compound	space group	case	method	remark	highest-frequency Γ mode without LO–TO splitting [cm⁻¹]
GaAl2Sb3	Imm2	+1.5% uniaxial strain along [010]	DFT-PBEsol	without LO-TO splitting	310